Simulation summary

formula	symmetry	system	theory	result
WCrCo$_{2}$	P4/mmm, tetragonal	W-site Hf, 1 out of 8	SevenNet-0 (machine-learned potential)	substitution energy 0.01 eV
La$_{2}$ZnCrO$_{6}$	R$\bar{3}$, rhombohedral	Zn-site Ga, 1 out of 4	r²SCAN	a-axis length 5.558 angstrom; cell length c 13.31 angstrom; mean dopant–neighbour distance over the 6 closest atoms 1.980 angstrom; atomic volume change ΔΩ/Ω$_{0}$ -0.165 %
Ca$_{3}$Mg$_{2}$Ag	P4/mmm, tetragonal	Mg-site Zn, 1 out of 8	PET-OMat-S (machine-learned potential)	substitution energy -0.22 eV
CaMg5Cu2	Immm	(010) surface, 12.3 Å film	GGA-PBEsol	E$_{vac}$ − E$_{F}$ 3.40 eV
HCoO$_{2}$	R$\bar{3}$m, rhombohedral	(10$\bar{1}$0) facet, 5.8 Å thick	GGA-PBEsol	E$_{vac}$ − E$_{F}$ 5.74 eV
Ba$_{4}$Te$_{2}$PS$_{7}$	P1, triclinic	dopants on mutually distant sites	HSE	shortest P···P pair distance d$_{min}$ 4.804 angstrom
FrTl$_{2}$Cl$_{3}$	I4/mmm, tetragonal	(100) facet, 9.4 Å thick	HSE	electron affinity χ 1.59 eV
Y$_{5}$PtSe$_{4}$	Fmmm, orthorhombic	Se-site Te (site 1 of 2), 1 out of 12	r²SCAN	substitution energy 1.32 eV